crystal & symmetry & system & functional & result & measured \\
\hline
gamma-indium monoselenide & R3m, rhombohedral & - & HSE06+D3 & theoretical direct band gap 1.222 eV & smallest direct gap 1.35 eV (rhombohedral) \\
triclinic H$_{3}$BOF$_{4}$ & P$\bar{1}$, triclinic & 6 GPa & HSE06+D3(BJ) & theoretical direct band gap 10.99 eV & - \\
trigonal HgMg$_{2}$S$_{2}$Te & P3m1, trigonal & - & DFT-HSE06 & theoretical direct band gap 0.334 eV; hole effective mass (harmonic mean over directions) 0.214 mₑ & - \\
NaSrAs & F-43m & - & DFT-r2SCAN & theoretical direct band gap 1.971 eV & - \\
trigonal Cs$_{2}$SnF$_{6}$ (cesium hexafluorostannate) & P$\bar{3}$m1, trigonal & - & optB88-vdW & theoretical direct band gap 5.384 eV & - \\
tetragonal NaF (sodium fluoride) & I4/mmm, tetragonal & - & vdW-DF2 & theoretical direct band gap 4.961 eV & NaF (Fm-3m): band gap 11.5 eV \\
trigonal RbCaSbI$_{6}$ & P312, trigonal & ε$_{biax}$ = +0.75% in the (0001) plane & DFT-HSE06 & theoretical direct band gap 3.257 eV; total energy per atom referenced to zero strain 0.314 meV per atom; mean in-plane stress (negative in compression) 0.138 GPa & - \\
RbSiH2 & C2 & +1% biaxial strain in the (100) plane & HSE03 & theoretical direct band gap 2.816 eV & - \\
monoclinic ScPO$_{4}$ (scandium orthophosphate) & P2$_{1}$/c, monoclinic & - & GW (G0W0@HSE06) & theoretical direct band gap 6.066 eV & - \\
Al3NP2 & P3m1 & - & EV93 & theoretical direct band gap 0.475 eV & - \\
chalcopyrite BeSiN2 & I-42d & - & GW (G0W0@HSE06) & theoretical direct band gap 5.373 eV & - \\
Li2TiN2 & P-3m1 & - & DFT-HSE06 & theoretical direct band gap 2.586 eV & - \\